compound & symmetry & system & method & mean atomic volume [A^3/atom] \\
\hline
AlIn₂B₂As₅ & Cm & - & DFT (r2SCAN) & 20.6 \\
hafnium zirconium aluminum carbide HfZr₂AlC₄ & Pmmm & - & DFT (r2SCAN) & 12.3 \\
potassium gallium fluoride K₂GaF₅ & P4/mmm & - & hybrid DFT (HSE06) & 17.5 \\
In2Se5S & P1 & -1% uniaxial strain along [001] & DFT (LDA) & 25.6 \\